Computed values

When the Bi$_3$Mn$_2$Sb$_3$O$_{14}$(11$\bar{2}$0) surface (space group R$\bar{3}$m, #166) (terminated by a half layer of Bi$_2$Sb$_2$ over 2 O, from the bulk band edges) is calculated with HSE06, the ionization potential is 5.3 eV. We ran HSE06 on W on Ta's site in LiTa3O8 (space group C2/c) (site 4e at 0 0.67 0.25) and found that its emission width at 300 K (hole capture at charge 0) is 0.71 eV. We ran DD-RSH-CAM on nitrogen substituting for tin in Ba$_3$Sn$_2$ (space group P4$_3$2$_1$2, #96) and found that its transition level above valence band (+1/-1) is 0.52 eV and its transition level below conduction band (+1/-1) is 0.14 eV. When the complex formed by magnesium substituting for silicon and an interstitial oxygen atom in β-Si$_3$N$_4$ (space group P6$_3$/m, #176) is calculated with HSE06 (remark: the host may rearrange around Mg_Si–O_i(-4); Mg_Si–O_i(-4) may not be converged; Mg_Si–O_i can rearrange into a lower defect; shallow levels aren't counted), the lowest stable charge is -4 e. When a (011)-oriented surface of Cs1 S4 Si1 Tm1 (space group No. 19) (outermost layer S (out of 3 S), subsurface half a plane of Tm, S, Si, 2 S (out of 3 S) and Cs, from the bulk band edges) is calculated with HSE06 (remark: 4f levels left out), the electron affinity is 2.4 eV. We ran r2SCAN with HSE06 band edges on lithium substituting for magnesium in Mg$_2$ZnS$_3$ (space group Cc, #9) (site 4a at 0 0.08 0) and found that its zero phonon line (electron capture at charge 0) is 3.07 eV, its relaxation energy (electron capture at charge 0) is 0.61 eV, its mean phonon energy (electron capture at charge 0) is 33 meV, its lower bound on the Huang Rhys factor (electron capture at charge 0) is 18.5, its classical barrier to nonradiative capture (electron capture at charge 0) is 2.49 eV and its emission peak if radiative (electron capture at charge 0) is 2.46 eV. We ran HSE06 on silicon substituting for aluminum in Ag$_2$AlBS$_4$ (space group I$\bar{4}$, #82) and found that its transition level above valence band (+1/-1) is 2.34 eV and its transition level below conduction band (+1/-1) is 0.88 eV. We ran r2SCAN+rVV10 on the Cs$_2$SnI$_6$ double perovskite(110) surface (terminated by a half layer of I over Cs$_2$SnI$_2$) and found that its outer atoms move out from slab middle (I) is -0.02 Å.